## ZrRhAs (P63mc)
r²SCAN results
net spin moment: 0.00 Bohr magnetons per atom

## CoPt3Sn4 (Cmce)
r²SCAN results
density ρ: 11.90 g/cm3
decomposition energy ΔEd (compound minus competing phases): 58 meV/atom
E_coh: 4.76 eV/atom
density of states at the Fermi energy: 0.44 per eV per atom

## Li2HgCl4 (Imma)
DD-r2SCANH with spin-orbit coupling results
computed bandgap: 4.87 eV

## V4C3N (Pm-3m)
r²SCAN results
modulus of rigidity (G): 219 GPa
modulus of elasticity: 529 GPa

## Sr2CaONF (Imm2)
r²SCAN results
density ρ: 4.32 g/cm3
decomposition energy ΔEd (compound minus competing phases): 50 meV/atom
E_coh: 4.77 eV/atom

## Ru2O5 (C2/c), (310) face
r²SCAN results
surface energy γ: 1.19 J m-2

## NbTe2I2 (C2/m), (001) surface
r2SCAN+rVV10 results
E_vac − E_VBM: 5.00 eV

## La19Ni11O40 (P1)
r2SCAN+U results
density ρ: 6.88 g/cm3
decomposition energy ΔEd (compound minus competing phases): 31 meV/atom

## Ti7WC8 (Fm-3m)
r²SCAN results
modulus of rigidity (G): 213 GPa
modulus of elasticity: 510 GPa

## KVO3·H2O (P212121)
r²SCAN results
mean surface energy of the equilibrium morphology: 0.34 J m-2
dominant facet family's share of the equilibrium crystal shape (ECS) area: 33 %
flatness of the equilibrium crystal habit: 1.08
elongation of the equilibrium crystal shape: 1.05
equilibrium morphology sphericity: 0.93
formation energy ΔEf for a 5 nm crystallite: -1.934 eV/atom

## BaNd2Ir2H12Te (C2/m)
r²SCAN results
enthalpy of formation: -0.72 eV/atom

## Ru2ZnSn (Fm-3m)
r2SCAN+rVV10 results
density ρ: 10.86 g/cm3
decomposition energy ΔEd (compound minus competing phases): 64 meV/atom
E_coh: 4.71 eV/atom
density of states at the Fermi energy: 0.85 per eV per atom